DFT results

Within r2SCAN+rVV10, Ta3Si2N6 (space group P-3m1) is found to have a density ρ of 9.79 g/cm³, an energy above the convex hull of competing phases of 154 meV atom⁻¹, a crystal binding energy relative to isolated atoms of 6.99 eV atom⁻¹ and a total density of states (TDOS) at E_F of 0.23 per eV per atom.
NaAuTe (space group P63/mmc) was studied in r²SCAN, where its ΔH_f equals -0.6 eV atom⁻¹.
Sr2NbSbO6 (space group R-3) was studied in r²SCAN, where its magnetic moment equals 0.0 μB/atom.
Within r2SCAN+rVV10, PrRh2IrB2 (space group Cmmm) is found to have a ΔH_f of -0.7 eV atom⁻¹.
SD-Li2PO2N was studied in HSE, where its calculated smallest direct gap equals 7.60 eV.
GaSbO4 (space group P21/c) was studied in r2SCAN+rVV10 with independent particles and HSE06's gap, where absorption reaches 1 per μm (remark: 0.68 eV above the gap), where its absorption onset (α = 1 μm⁻¹) equals 3.84 eV.
Within r²SCAN, BaB2C4 (space group C2) is found to have a mean atomic volume of 13 A^3/atom.
Within r²SCAN, CaCd2P2 (space group P-3m1) is found to have a ΔH_f of -0.7 eV atom⁻¹.